Simulation summary

We ran transition-state theory on rev-vdW-DF2//r2SCAN+rVV10 on the reaction O-[C3H9Si]* + Ru(EtCp)2 → O-Ru(EtCp)* + [C3H9Si]EtCp (Ru(EtCp)2 = bis(ethylcyclopentadienyl)ruthenium) at a full inhibitor layer of (dimethylamino)trimethylsilane (bound by SiMe3(NMe2) + H* → SiC3H9* + C2H7N; 2.8 per nm²), less one molecule per cell, on amorphous SiO₂ with 4.1 OH/nm² (surface cell area 1.45 nm², p = 10 Pa) (remark: not checked against measurements; a higher saddle may lie on the way; from a constrained structure, not a true saddle; one patch of a glass that a learned potential made; the separated products may be too high; the slab has a lower form; with estimated vibrations) and found that its log10 of the net rate per site in s⁻¹ at 150 °C, ignoring competing reactions is -43.5, its log10 of the net rate per site in s⁻¹ at 250 °C, ignoring competing reactions is -35.9 and its log10 of the net rate per site in s⁻¹ at 350 °C, ignoring competing reactions is -30.6.